DFT results

Within rev-vdW-DF2, C2H5 adsorbed on Rh(211) is found to have a Bader charge on the adsorbate (net) of -0.13 e, a work function change upon adsorption at one adsorbate per 1.07 nm² of -0.36 eV and a highest harmonic vibrational frequency of the adsorbate of 3002 cm⁻¹.

Within r²SCAN+rVV10, the band of the Hf-Cl stretch of Cl bonded to Hf (one mode per cell) at the reacting site after the step O-H* + O-HfCl3* → (O)2HfCl2* + HCl (earlier: HfCl4 binds at O-H and loses Cl as HCl) on hydroxylated α-Al2O3(0001) surface with 15.3 bridging OH groups per nm² (simulation cell of 1.4 nm²) (remark: such values missed their lab check in r2SCAN+rVV10; the product may have lower forms; less sure, as it couples to atoms that were held) is found to have a harmonic normal-mode frequency of 329 cm⁻¹ and an ω_harm (D in place of H) of 325 cm⁻¹.

Within HSE06 on r²SCAN geometries, a Zn atom (bonded to 3 O; to 4 O without the defect; 3.18 Å from the defect) at an O vacancy holding two H (charge +2; as one H on metal and a hydroxyl; the missing O was bonded to 1 In, 1 Ga and 1 Zn; nearest metals Zn at 1.7 Å, Ga at 2.0 Å, In at 2.8 Å, Zn at 3.3 Å and Zn at 3.3 Å) in non-crystalline In–Ga–Zn oxide with [In]:[Ga]:[Zn] = 5:1:6 (remark: such values missed their lab check; a learned potential made the glass) is found to have a C_Q (e²qQ/h) of ⁶⁷Zn of 50.7 MHz.

C at the 70° (10 -6 -4 1)/(8 -6 -2 -9) asymmetric GB in hcp Ru (minimum-energy arrangement found, solute density 3.97 atoms nm⁻²) was studied in r²SCAN (remark: the solute changed the boundary's structure), where its d_min(C-Ru) equals 1.99 Å, its ⟨q_Bader⟩ of solute C equals -0.82 e and its average Voronoi volume of the C solute atoms equals 10.1 Å^3.

Within r²SCAN+rVV10, one Kr atom in OH-containing amorphous SiO2 (OH/Si molar ratio 1/6, cell composition Si36O75H6) (guest stationary in the most stable position of one cell, its centre 3 Å from the nearest atom of the empty glass, nearest guest–host pair Kr–O at 3.15 Å) (remark: the glass is a bond-switching model) is found to have a net Bader charge of the krypton atom of 0.02 e, a max. atomic displ. (host atoms) of 0.16 Å and a deformation energy of the glass of 0.03 eV.

The reaction O-H* + Ru(acac)3 → O-Ru(acac)2* + Hacac (Ru(acac)3 = tris(acetylacetonato)ruthenium) on amorphous WO3 with 4.1 OH per nm² (a model of tungsten's native oxide) (1.46 nm² cell, gas at 10 Pa) was studied in transition-state theory on r²SCAN+rVV10 (remark: this method missed its lab check on sticking probabilities; a higher saddle may lie on the way; an unconfirmed saddle; one patch of a glass that a learned potential made), where its log₁₀ of the net reaction rate per surface site (s⁻¹) at 150 °C, side reactions ignored equals 3.1, its log₁₀ of the net reaction rate per surface site (s⁻¹) at 250 °C, side reactions ignored equals 2.6, its log₁₀ of the net reaction rate per surface site (s⁻¹) at 350 °C, side reactions ignored equals 1.5 and its log₁₀ of the net reaction rate per surface site (s⁻¹) at 450 °C, side reactions ignored equals 0.8.

An O atom (bonded to 2 Ga and 1 Zn at 1.85 to 1.98 Å) (the higher in coupling of 2 such) in non-crystalline In–Ga–Zn oxide with [In]:[Ga]:[Zn] = 1:3:2 (pristine structure from quench run 1) was studied in LAK on r²SCAN geometries (remark: such values missed their lab check; a learned potential made the glass), where its ¹⁷O NMR quadrupolar coupling parameter C_Q equals 4.57 MHz.

Within rev-vdW-DF2, hydrogen abstraction by the Si-terminated CoSi2(111) surface (SiH2N(C(CH3)(NCH(CH3)2))(CH(CH3)2)* → SiHN(C(CH3)(NCH(CH3)2))(CH(CH3)2)* + H*) (remark: not checked against measurements) is found to have a reaction energy with each species adsorbed separately of -0.07 eV.

Within PBE0-D3(BJ)//ωB97X-D3(BJ), F⁺ fragment ion production via e⁻ + CH2FCF2 → CH2FCF + F⁺ + 2e⁻ in the gas phase (parent molecule: 1,1,2-trifluoroethyl radical) (remark: not checked against measurements) is found to have an Eth (thermochemical, 0 K) of 22.22 eV.

Ni on Se's site in free-standing monolayer 1T-PtSe2 was studied in HSE (remark: r2SCAN+rVV10 and HSE06 give different structures; such sites, shapes and spins missed their lab check), where its d_min(Ni–Pt) in charge state +1 equals 2.50 Å and its QB(Ni) at q = +1 equals 0.44 e.

N-doped 4H-SiC (P6₃mc, 1.56% of Si sites substituted, 7.6×10²⁰ cm⁻³) (neutral dopant in a periodic supercell, quasi-cubic site with 4 C neighbors, undoped r2SCAN lattice parameters, Cs site symmetry, without SOC) was studied in LAK on r²SCAN geometries (remark: not checked against measurements; another form is close in energy, and other methods may prefer it; the valence band edge is ill-defined), where its energy of the lowest minority-spin VBM-derived level relative to the undoped VBM equals -0.227 eV, its minority-spin spectral weight of the lowest level of the split valence band edge equals 20 %, its minority-spin VB edge shift (doped − undoped), second-lowest split level equals 0.005 eV, its VBM spectral weight in the second lowest of its split levels (minority spin) equals 49 %, its shift on doping of the third-lowest level into which the valence band edge splits (minority spin) equals 0.497 eV and its spectral weight of the third-lowest level into which the valence band edge splits (minority spin) equals 21 %.

Within ωB97X-D3(BJ), gaseous ZnEt(iBu)⁺ (doublet, cation of: ethyl(isobutyl)zinc) is found to have a Hirshfeld charge on Zn of 0.56 e, a Hirshfeld (stockholder) charge of the coordinated ethyl group of 0.19 e, a Hirshfeld charge on the isobutyl ligand of 0.25 e, an unpaired spin population on zinc from Hirshfeld analysis of 0.04, a Hirshfeld ρ_spin(C₂H₅) of 0.48 and a Hirshfeld spin population on the isobutyl ligand of 0.48.

NiSi2 (Fm-3m) ((111) top surface, current in that plane and perpendicular to [10-1], single crystal with fully diffuse surfaces) was studied in r²SCAN + a Boltzmann size-effect model (remark: not checked against measurements; its bulk resistivity comes from a calculation that missed its lab check), where its resistivity of a 5 nm wide square wire at 295 K equals 39.8 uOhm cm, its resistivity of a 10 nm wide square wire at 295 K equals 25.8 uOhm cm and its resistivity of a 20 nm wide square wire at 295 K equals 18.5 uOhm cm.

A Si atom (bonded to 1 O at 1.64 Å and 3 Si at 2.44 to 2.48 Å; 1.4 Å from the defect's centre; 1.3 Å into the Si from the interface) at an O vacancy (charge 0; 0.9 Å into the Si from the interface) in a stack of SiO2 on Si(001) (model 2) was studied in r²SCAN ΔSCF on HSE06 geometries (remark: atoms' shifts narrowly missed their lab check; one small model of the interface; the frozen core made Si's shifts 12% too large in test molecules), where its change in the same atom's Si 2p binding energy on introducing the defect equals -0.55 eV.

Within r²SCAN, a Zn atom (bonded to 4 O; 3.46 Å from the defect) at interstitial H (charge -1; as H on metal; nearest metals Zn at 1.6 Å, Zn at 2.7 Å, Zn at 2.8 Å, Zn at 3.0 Å and Zn at 3.2 Å) in amorphous GaZnO_x (Ga/Zn = 1/5) (remark: not checked against measurements; a learned potential made the glass; usually not the lowest form at this charge; includes a lasting rearrangement of the glass; without the cell's charged background, about 0.2 eV higher per unit of positive charge; with the core hole its sign may differ) is found to have an initial-state Zn 1s core-level shift (CLS) from the mean Zn binding energy in the defect-free film of -0.15 eV and a Zn 1s binding energy shift without final-state effects, relative to the same atom in the absence of the defect of 0.05 eV.

Within r²SCAN + a Boltzmann size-effect model, LiAg2Ge (Fm-3m) ((001) top surface, current along [110], single crystal with fully diffuse surfaces) (remark: not checked against measurements; its bulk resistivity comes from a calculation that missed its lab check; the phonons aren't converged) is found to have a thin-film resistivity at 295 K and 5 nm thickness of 25.1 uOhm cm, a thin-film resistivity at 295 K and 10 nm thickness of 19.4 uOhm cm and a thin-film resistivity at 295 K and 20 nm thickness of 16.2 uOhm cm.

Within HSE06 on r²SCAN geometries, an O atom (bonded to 4 Zn; 2.98 Å from the defect) at an O vacancy holding one H (charge -1; as H on metal; the missing O was bonded to 1 In, 1 Ga and 2 Zn; nearest metals Zn at 1.6 Å, In at 1.6 Å, Zn at 2.1 Å, Zn at 2.4 Å and Ga at 2.9 Å) in non-crystalline In–Ga–Zn oxide with [In]:[Ga]:[Zn] = 1:1:4 (remark: such values missed their lab check; a learned potential made the glass; it may ionize in a larger cell; metals trap two of the electrons, and in HSE06 such forms are almost never as stable as charge +1) is found to have a ¹⁷O NMR quadrupolar coupling parameter C_Q of -2.53 MHz.

wurtzite AlN co-doped with Mg (8.33% of cation sites) and Hf (8.33% of cation sites) ((0001) film, in-plane biaxial strain -1%, a single quasi-random Al40Mg4Hf4N48 configuration) was studied in r²SCAN+rVV10, where its ECN of Al equals 4.0, its mean Al bond length equals 1.887 Å, its ECN of Mg equals 4.0, its mean Mg bond length equals 2.041 Å, its ECN of Hf equals 4.0 and its mean Hf bond length equals 2.029 Å.

Within r²SCAN, titanium substituting for silicon complexed with a vacant carbon site in 4H-CSi (P63mc) (hexagonal C site plus cubic (k) Si site, M(q = +2) = 0 μ_B, M(q = +1) = 1 μ_B) (remark: from an extrapolated curve; such barriers missed their lab check, and real ones can be far lower) is found to have an Eb,n (classical, CC diagram, q = +2 before capture) of 1.91 eV.

Within HSE06 on r²SCAN geometries, an O atom (bonded to 1 In, 1 Ga and 1 Zn at 1.85 to 2.23 Å) in non-crystalline In–Ga–Zn oxide with [In]:[Ga]:[Zn] = 2:1:1 (pristine structure from quench run 5) (remark: such values missed their lab check; a learned potential made the glass) is found to have a ¹⁷O NMR quadrupolar coupling parameter C_Q of 3.71 MHz.

Within r²SCAN-D4//ωB97X-D3(BJ), gaseous CdO (name: cadmium monoxide) (remark: not checked against measurements; not a one-electron transition, so may not be a spectrum's first strong band; the neutral has a lower form) is found to have a vertical electron affinity of 2.13 eV.

the gas-phase dissociative ionization e⁻ + Pt(CO)2(SMe2) → Pt(CO)2 + Me2S⁺ + 2 e⁻ was studied in B2GP-PLYP-D3(BJ)//ωB97X-D3(BJ) (remark: not checked against measurements), where its Eth (thermochemical, 0 K) equals 9.37 eV.

Within RPBE//rev-vdW-DF2, the decomposition of SiCl2F2* into SiClF2* and Cl* over Si/Ti-terminated TiSi2(131) in the C54 phase (lattice constants ordered a < b < c) (remark: not checked against measurements) is found to have a reaction energy with each species adsorbed separately of -1.92 eV.

Within DLPNO-CCSD(T)/CBS//B3LYP-D4 plus ωB97M-V/SMD solvation, Si–Ge bond oxidation in SiH3-GeH3 (SiGe model cluster) by aqueous HO2⁻ (3 additional explicit water molecules, 1 M etchant, stepwise oxidation) (remark: this method missed its lab check; ωB97M-V's barriers for Ge and SiGe are far above those from measured etch rates) is found to have a ΔG‡ at 25 °C (maximum rise in G from the reactants or any prior minimum) of 38.3 kJ/mol and a log10 of the pseudo-first-order Eyring rate constant per bond in s⁻¹ at 25 °C and 1 mol/L etchant of 6.1.

Within DD-PBE0 on HSE06 geometries, boron substituting for silicon complexed with nitrogen substituting for oxygen in low quartz (O2Si) (charge -1, spin 1/2, about C1 symmetry, nucleus: Si with 4 O at 1.58 to 1.63 Å, 3.71 Å from the atom with the most spin) is found to have a site spin magnetisation (Voronoi-cell integration) of 0.001 electrons.

Within r²SCAN, chromium at an interstitial site in rhombohedral AlF3 (remark: a lower state may be missing) is found to have a no. of unpaired electrons for defect charge +2 of 4, a no. of unpaired electrons for defect charge +1 of 5, a local magnetic moment on the Cr atom in charge state +2, within its PAW sphere of 3.48 Bohr magnetons and a local magnetic moment on the Cr atom in charge state +1, within its PAW sphere of 4.10 Bohr magnetons.

An O atom (bonded to 3 In and 1 Ga; to 3 In without the defect; 3.69 Å from the defect) at interstitial H (charge -1; as a hydroxyl; nearest metals In at 2.6 Å, Zn at 2.6 Å, Ga at 3.0 Å, Ga at 3.0 Å and Ga at 3.1 Å) in a-InGaZnO4 (low density, 5.24 g/cc) was studied in HSE06 on r²SCAN geometries (remark: such values missed their lab check; a learned potential made the glass; metals trap two of the electrons, and in HSE06 such forms are almost never as stable as charge +1), where its ¹⁷O NMR quadrupolar coupling parameter C_Q equals 2.35 MHz.

the reaction Mo((CH3)3CN)2(N(CH3)2)2* → Mo((CH3)3CN)2(CH3NCH2)(N(CH3)2)* + H* on Mo(110) was studied in r²SCAN+rVV10//rev-vdW-DF2 (remark: the same calculation in rev-vdW-DF2 missed its lab check), where its reaction barrier measured from the adsorbed reactant equals 0.45 eV and its transition-state energy relative to the gas-phase reactant equals -4.83 eV.

HCOOH* dissociation to CHOH* + O* at the (111) surface of iridium was studied in optB88-vdW//rev-vdW-DF2 (remark: not checked against measurements), where its reaction energy with each species adsorbed separately equals 0.16 eV.

Within collision-limit rate theory on PBE0-D3(BJ)//ωB97X-D3(BJ), gas-phase SiH2Cl2 activation by Co(CO)3 through oxidative addition to yield CoH(SiHCl2)(CO)3 (remark: the same calculation in ωB97M-V missed its lab check on rates; no saddle was found, and the real rate may be far lower; may be far slower at low pressure; a second search found a slower path, over a saddle; the bond is only partly broken in the product) is found to have a base-10 logarithm of an upper limit to the limiting high-pressure rate constant k∞ in cm³ molecule⁻¹ s⁻¹ at 100 °C of -9.5, a base-10 logarithm of an upper limit to the limiting high-pressure rate constant k∞ in cm³ molecule⁻¹ s⁻¹ at 200 °C of -9.5, a base-10 logarithm of an upper limit to the limiting high-pressure rate constant k∞ in cm³ molecule⁻¹ s⁻¹ at 300 °C of -9.5 and a base-10 logarithm of an upper limit to the limiting high-pressure rate constant k∞ in cm³ molecule⁻¹ s⁻¹ at 400 °C of -9.8.

Sulfur substituting for copper in theta-Al2Cu was studied in GGA-PBEsol (remark: not checked against measurements), where its lowest eigenvalue of the elastic dipole tensor (positive for lattice expansion) equals 2.5 eV, its median of the three elastic dipole tensor eigenvalues (positive when the crystal tends to expand) equals 3.2 eV and its elastic dipole tensor, max. principal value (> 0 for expansion) equals 9.3 eV.

Within r²SCAN+rVV10//rev-vdW-DF2, Ni(CH3C(O)CHC(CH2)O) adsorbed on Ni/Si-terminated NiSi(111) (remark: the same calculation in rev-vdW-DF2 missed its lab check) is found to have a formation energy taking Ni(s), CH4(g), H2O(g) and H2(g) as the reference states of 3.96 eV.